Compound & Symmetry & System & experimental value & Method & Remark & Result \\
\hline
SnIn$_3$Pd$_{12}$ & P4/mmm & - & - & GGA-PBEsol & without LO-TO splitting & highest phonon wavenumber at q = 0 (without LO–TO splitting) 206 cm-1 \\
Ta$_2$PbO$_2$F$_8$ & P$\bar{1}$ & lattice fixed to that of PbV$_2$O$_2$F$_8$ & - & mTASK & - & calculated energy gap 5.79 eV \\
CoMnVGe & P4mm & - & - & LDA & - & V/N 11.3 Å^3/atom \\
Sb$_4$TeSe$_3$Cl$_4$ & P3m1 & - & - & HSE06+D3 & - & crystallographic density D$_x$ 4.566 g cm⁻³; mean distance to the closest neighbouring atom 2.669 Å; unit cell dimension a 8.136 Å; lattice parameter c 6.302 Å; avg. NN distance at the Cl site (3 neighbors) 2.908 Å \\
ordered In$_2$Ga$_{0.5}$Al$_{0.5}$Pd & P$\bar{6}$m2 & - & - & PET-OMat-S (machine-learned potential) & - & lowest Γ-point phonon frequency excluding acoustic modes (imaginary reported as negative) -54.83 cm-1 \\
MgMnCoPt & P-42m & - & - & GGA-PBEsol & - & total magnetic moment per atom 1.04 μB per atom \\
Pd$_4$Pt$_3$ & R3 & - & - & HSE & - & DOS near E$_F$ (about ±0.2 eV) 1.236 states/eV per atom \\
scheelite-type YVO4 & I41/a & at 6 GPa & YVO4 (tetragonal, I41/amd) at ambient pressure: refractive index = 2.1 (single crystal, average index) & HSE06+BSE & - & binding energy of the first direct exciton 0.981 eV; lowest optically allowed excitonic transition energy 3.864 eV; refractive index at λ = 589 nm from the Bethe–Salpeter equation 2.273 \\
CaZrO3 & Cmcm & - & - & AM05 & - & CBM effective mass 0.65 m_e \\
Al$_3$Mg$_4$AgBa$_2$ & P$\bar{4}$m2 & - & - & LDA & - & V/N 25.8 Å^3/atom \\
FeRh4AuGa2 & P4/mmm & +1.5% biaxial strain in the (001) plane & - & GGA-PBEsol & - & strain component in the direction normal to (001) -2.722 % \\
Au$_3$Ni$_4$ & I4/mmm & FM state & - & HSE & - & DOS near E$_F$ (about ±0.4 eV) 0.288 states/eV per atom; spin polarization near the Fermi level -32.53 %; largest local spin magnetic moment μ$_{spin}$ 0.868 Bohr magnetons \\
Al2S3 & Pna21 & - & - & TASK & - & photon energy at which the absorption coefficient reaches 10 μm⁻¹ 4.712 eV; R at 589 nm 16.24 %; refractive index at 589 nm 2.350; k (589 nm) 0.000; refractive index at 193 nm 3.261; k (193 nm) 0.968 \\
L10 iron platinum & P4/mmm & at a pressure of 4 GPa & - & r²SCAN & - & calculated energy gap 0.00 eV \\
BiCu$_2$LaO$_2$Se$_2$ & Cmm2 & - & - & r²SCAN & - & photon energy at which the absorption coefficient reaches 10 μm⁻¹ 2.029 eV; R at 589 nm 34.39 %; refractive index at 589 nm 3.724; k (589 nm) 0.621; refractive index at 193 nm 2.259; k (193 nm) 2.262 \\
CdPb$_4$S$_2$Se$_3$ & R$\bar{3}$m & - & - & optB88-vdW & - & hole effective mass m$_h$* harmonically averaged over directions 0.220 m_e \\
Pb$_2$TiCaO$_6$ & P4mm & +1.5% biaxial (001) strain at constant perpendicular cell length & - & HSE & - & calculated energy gap 1.43 eV \\
ordered Cd$_{0.75}$Mg$_{0.25}$S$_{0.5}$Se$_{0.5}$ & Cmmm & uniaxially strained by +0.5% along [010] & - & SCAN & doubtful: the gap is so narrow that the bands may be crossed or inverted & calculated minimum vertical band gap 0.035 eV \\
Pd9AgBi2 & P4/mmm & at 2 GPa & - & r2SCAN+SOC & - & V/N 16.4 Å^3/atom \\
C8H4P2 & P21/c & - & - & rVV10 & doubtful: it relaxed to a cell whose proportions differ from the given one's by over 8% & CBM effective mass 1.44 m_e \\
Fe$_6$PtPd & P$\bar{6}$m2 & - & - & TM & - & total magnetic moment per atom 2.21 μB per atom \\
Mo$_2$WTaC$_4$ & P3m1 & +1% equibiaxial strain in (0001) & - & r²SCAN & - & DOS near E$_F$ (about ±0.2 eV) 0.327 states/eV per atom; total energy per atom referenced to zero strain 5.186 meV atom⁻¹; mean biaxial stress (tension positive) 7.574 GPa \\
TaWNb2Si4Sb4 & I4mm & - & - & r²SCAN & - & incompressibility 147 GPa \\
SnNiV$_6$ & Pm$\bar{3}$ & - & - & r²SCAN & doubtful: it includes the strain energy of another functional's geometry & E$_f$ -0.03 eV/atom \\